First-principles data

Q: What does r2SCAN+D3(BJ) give for Cd2SnO4 (Pbam) (remark: doubtful)?
A: The mean high-frequency relative permittivity is 4.724 and the static refractive index n(0) averaged over directions is 2.173.

Task: estimate the DFT-PBEsol result for RbInBr3 (Imm2, orthorhombic).
Answer: mean high-frequency relative permittivity 3.128 and static refractive index n(0) averaged over directions 1.769

Task: estimate the DFT-PBEsol result for RbKSe5 (Cm, monoclinic) (remark: doubtful).
Answer: mean high-frequency relative permittivity 10.46 and static refractive index n(0) averaged over directions 3.234

Task: estimate the r2SCAN+D3(BJ) result for Ba2SrNb2O8 (R-3m, rhombohedral).
Answer: mean high-frequency relative permittivity 3.521, static refractive index n(0) averaged over directions 1.876 and birefringence n∥ − n⊥ relative to the optic axis 0.046

Q: What does DFT-PBEsol give for MgCd3TeS3 (Cm, monoclinic) (remark: doubtful)?
A: The mean high-frequency relative permittivity is 6.301 and the static refractive index n(0) averaged over directions is 2.510.

Task: estimate the DFT-PBEsol result for MgZnHgO3 (P2/m, monoclinic) (remark: doubtful).
Answer: mean high-frequency relative permittivity 6.410 and static refractive index n(0) averaged over directions 2.532

Task: estimate the DFT-PBEsol result for SrInAlTe4 (P4/nbm, tetragonal) (remark: doubtful).
Answer: mean high-frequency relative permittivity 9.309, mean phonon thermal conductivity κph at a temperature of 300 K 1.516 W/m·K, phonon thermal conductivity κph in the plane normal to c at room temperature 1.259 W/m·K, c-axis κ_lat at room temperature 2.031 W/m·K, average lattice thermal conductivity of the isotopically pure crystal at room temperature 1.530 W/m·K and static refractive index n(0) averaged over directions 3.051

Q: What does DFT-PBEsol give for Ca2TaNO3 (Cmcm, orthorhombic) (remark: doubtful)?
A: The mean high-frequency relative permittivity is 5.789 and the static refractive index n(0) averaged over directions is 2.406.

Q: What does DFT-PBEsol give for Ba3SrTaNbO9 (P3m1, trigonal)?
A: The mean high-frequency relative permittivity is 4.511, the static refractive index n(0) averaged over directions is 2.124 and the birefringence n∥ − n⊥ relative to the optic axis is -0.092.

Q: What does DFT-r2SCAN give for AlGaP2O8 (C2, monoclinic)?
A: The mean high-frequency relative permittivity is 2.300 and the static refractive index n(0) averaged over directions is 1.517.

Q: What does DFT-PBEsol give for Na2Li2CaP2 (R-3m, rhombohedral) (-2.4% uniaxial strain along [1-100], other dimensions held) (remark: doubtful)?
A: The mean high-frequency relative permittivity is 7.777 and the static refractive index n(0) averaged over directions is 2.789.

Q: What does r2SCAN+D3(BJ)-ATM give for NaYAs2O7 (C2, monoclinic) (+1% uniaxial strain along [100])?
A: The mean high-frequency relative permittivity is 2.892 and the static refractive index n(0) averaged over directions is 1.701.

Task: estimate the DFT-PBEsol result for Ga2Al3P4As (Imm2, orthorhombic) (+2.4% biaxial strain in the (010) plane) (remark: doubtful).
Answer: mean high-frequency relative permittivity 9.662 and static refractive index n(0) averaged over directions 3.108

Q: What does DFT (LDA) give for KClF2 (R-3m, rhombohedral)?
A: The mean high-frequency relative permittivity is 2.112, the static refractive index n(0) averaged over directions is 1.453 and the birefringence n∥ − n⊥ relative to the optic axis is 0.264.

Q: What does r2SCAN+D3(BJ) give for Ba2SrO3 (Cmcm, orthorhombic)?
A: The mean high-frequency relative permittivity is 4.056 and the static refractive index n(0) averaged over directions is 2.014.

Task: estimate the DFT-PBEsol result for TaRuAs (F-43m) (remark: doubtful).
Answer: mean high-frequency relative permittivity 19.95 and static refractive index n(0) averaged over directions 4.466

Task: estimate the DFT (LDA) result for BaSiN2 (I-42d, tetragonal) (+2.4% biaxial strain in the (110) plane).
Answer: mean high-frequency relative permittivity 6.266 and static refractive index n(0) averaged over directions 2.503

Q: What does DFT-PBEsol give for Na4BaP2 (R-3m, rhombohedral) (remark: doubtful)?
A: The mean high-frequency relative permittivity is 8.492 and the static refractive index n(0) averaged over directions is 2.914.

Task: estimate the DFT-r2SCAN result for GeAlGaO4 (Cc).
Answer: mean high-frequency relative permittivity 3.290 and static refractive index n(0) averaged over directions 1.814

Q: What does DFT-PBEsol give for SrCaBi2F10 (C2, monoclinic)?
A: The mean high-frequency relative permittivity is 3.051 and the static refractive index n(0) averaged over directions is 1.747.

Task: estimate the DFT-PBEsol result for BeSiP2 (I-42d, tetragonal) (remark: doubtful).
Answer: mean high-frequency relative permittivity 9.712 and static refractive index n(0) averaged over directions 3.116

Task: estimate the DFT-r2SCAN result for Rb2LuInI6 (Fm-3m, cubic).
Answer: mean high-frequency relative permittivity 3.793, static refractive index n(0) averaged over directions 1.948 and birefringence n∥ − n⊥ relative to the optic axis 0.000

Q: What does r2SCAN+D3(BJ)-ATM give for CsK2BiF6 (R3, rhombohedral)?
A: The mean high-frequency relative permittivity is 2.203, the static refractive index n(0) averaged over directions is 1.484 and the birefringence n∥ − n⊥ relative to the optic axis is -0.015.

Task: estimate the DFT-r2SCAN result for Cd2HgAsI3 (Pm, monoclinic) (remark: doubtful).
Answer: mean high-frequency relative permittivity 5.843 and static refractive index n(0) averaged over directions 2.417

Measurements on CaWO4 (I41/a) find an electronic permittivity of 3.65 (scheelite, in the basal plane), a refractive index of 1.92 (scheelite, at 589 nm, mean index) and a size of the birefringence of 0.016 (scheelite, at 589 nm, natural).
Task: estimate the DFT (LDA) result for CaWO4 (I4_1/a, tetragonal).
Answer: mean high-frequency relative permittivity 4.085, static refractive index n(0) averaged over directions 2.021 and birefringence n∥ − n⊥ relative to the optic axis 0.024

Q: What does EV93 give for K3HF2 (Immm, orthorhombic)?
A: The mean high-frequency relative permittivity is 2.102 and the static refractive index n(0) averaged over directions is 1.450.

Q: What does DFT-r2SCAN give for KNa2RbAg2Bi2 (Pm, monoclinic) (remark: doubtful)?
A: The mean high-frequency relative permittivity is 9.067 and the static refractive index n(0) averaged over directions is 3.011.

Task: estimate the DFT-r2SCAN result for Ba3SrMg2As4 (Cm, monoclinic).
Answer: mean high-frequency relative permittivity 7.848 and static refractive index n(0) averaged over directions 2.801

Q: What does r2SCAN+D4 give for RbKAuSb (P2_1/m, monoclinic) (on the lattice of RbKAuAs) (remark: doubtful)?
A: The mean high-frequency relative permittivity is 7.110 and the static refractive index n(0) averaged over directions is 2.666.

Q: What does DFT-PBEsol give for MgCd2Se3 (Cmc2_1, orthorhombic) (remark: doubtful)?
A: The mean high-frequency relative permittivity is 6.336 and the static refractive index n(0) averaged over directions is 2.517.

Task: estimate the r2SCAN+D3(BJ)-ATM result for BaSrC4 (P-1).
Answer: mean high-frequency relative permittivity 3.372 and static refractive index n(0) averaged over directions 1.836

Task: estimate the DFT-r2SCAN result for Ba3Sr3AsP2Br3 (Cm, monoclinic).
Answer: mean high-frequency relative permittivity 5.059 and static refractive index n(0) averaged over directions 2.249